Computed values

According to r2SCAN, MoRhPd intermetallic (I4mm, no. 107) has an electrons per atom (filled shells, Mo 4d) of 5.1, a band centre from the Fermi level (filled shells, Mo 4d) of -2.90 eV, an electrons per atom (filled shells, Rh 4d) of 8.2, a band centre from the Fermi level (filled shells, Rh 4d) of -2.87 eV, an electrons per atom (filled shells, Pd 4d) of 9.2 and a band centre from the Fermi level (filled shells, Pd 4d) of -3.47 eV. At the r2SCAN level, CaIn3Sn2 (Cmmm) shows an electrons per atom (filled shells, In 5s) of 1.4, a band centre from the Fermi level (filled shells, In 5s) of -4.78 eV, an electrons per atom (filled shells, In 5p) of 2.0, a band centre from the Fermi level (filled shells, In 5p) of -3.22 eV, an electrons per atom (filled shells, Sn 5s) of 1.6 and a band centre from the Fermi level (filled shells, Sn 5s) of -6.63 eV. According to r2SCAN, the copper tin oxide Cu3Sn4O12 (Im-3, no. 204) has an electrons per atom (filled shells, Cu 3d) of 9.1, a band centre from the Fermi level (filled shells, Cu 3d) of -3.37 eV, an electrons per atom (filled shells, Sn 5s) of 0.6, a band centre from the Fermi level (filled shells, Sn 5s) of -7.87 eV, an electrons per atom (filled shells, Sn 5p) of 0.9 and a band centre from the Fermi level (filled shells, Sn 5p) of -5.24 eV. At the r2SCAN level, the barium iridium nitride Ba2IrN2 (I4/mmm, no. 139) shows an electrons per atom (filled shells, Ba 5p) of 6.0, a band centre from the Fermi level (filled shells, Ba 5p) of -13.58 eV, an electrons per atom (filled shells, Ir 5d) of 7.4, a band centre from the Fermi level (filled shells, Ir 5d) of -3.57 eV, an electrons per atom (filled shells, N 2p) of 4.3 and a band centre from the Fermi level (filled shells, N 2p) of -3.67 eV. According to r2SCAN, SrZnGaAl2 intermetallic (I4mm, no. 107) has an electrons per atom (filled shells, Zn 3d) of 9.9, a band centre from the Fermi level (filled shells, Zn 3d) of -7.70 eV, an electrons per atom (filled shells, Ga 4s) of 1.2, a band centre from the Fermi level (filled shells, Ga 4s) of -6.60 eV, an electrons per atom (filled shells, Ga 4p) of 2.8 and a band centre from the Fermi level (filled shells, Ga 4p) of -2.71 eV. According to r2SCAN, BaPdSn2 intermetallic (R-3m, no. 166) has an electrons per atom (filled shells, Ba 5p) of 6.0, a band centre from the Fermi level (filled shells, Ba 5p) of -13.99 eV, an electrons per atom (filled shells, Pd 4d) of 9.4, a band centre from the Fermi level (filled shells, Pd 4d) of -3.18 eV, an electrons per atom (filled shells, Sn 5s) of 1.5 and a band centre from the Fermi level (filled shells, Sn 5s) of -7.26 eV. According to r2SCAN, Zr3GeN (Cmcm, no. 63) has an electrons per atom (filled shells, N 2p) of 4.1 and a band centre from the Fermi level (filled shells, N 2p) of -4.77 eV. According to r2SCAN, Sc3Ru2Pd intermetallic (P4/mmm, no. 123) has an electrons per atom (filled shells, Sc 3d) of 1.8, a band centre from the Fermi level (filled shells, Sc 3d) of -1.96 eV, an electrons per atom (filled shells, Ru 4d) of 7.6, a band centre from the Fermi level (filled shells, Ru 4d) of -1.78 eV, an electrons per atom (filled shells, Pd 4d) of 9.3 and a band centre from the Fermi level (filled shells, Pd 4d) of -3.48 eV. At the r²SCAN+rVV10 level, C10H8N2O7P2Sn3 (P-1, no. 2) shows an electrons per atom (filled shells, O 2p) of 5.0 and a band centre from the valence band top (filled shells, O 2p) of -4.25 eV. At the r2SCAN level, Dy3CuGeS7 (P6_3, no. 173) shows an electrons per atom (filled shells, S 3p) of 4.7 and a band centre from the valence band top (filled shells, S 3p) of -2.78 eV. At the r2SCAN level, Sr2Rh2Zn (Immm) shows an electrons per atom (filled shells, Rh 4d) of 8.9, a band centre from the Fermi level (filled shells, Rh 4d) of -1.65 eV, an electrons per atom (filled shells, Zn 3d) of 10 and a band centre from the Fermi level (filled shells, Zn 3d) of -6.95 eV. At the r2SCAN level, LaHfRh2 intermetallic (Cmcm, no. 63) shows an electrons per atom (filled shells, La 5d) of 2.2, a band centre from the Fermi level (filled shells, La 5d) of -2.11 eV, an electrons per atom (filled shells, La 4f) of 0.2, a band centre from the Fermi level (filled shells, La 4f) of -1.95 eV, an electrons per atom (filled shells, Hf 5d) of 2.7 and a band centre from the Fermi level (filled shells, Hf 5d) of -3.03 eV.